Computed values

## (10-10) Al3Ga2IrSc3 surface in P-62m, 23.0 Å slab
r²SCAN results
density of states within about 0.2 eV of the Fermi level: 0.430 states/eV per atom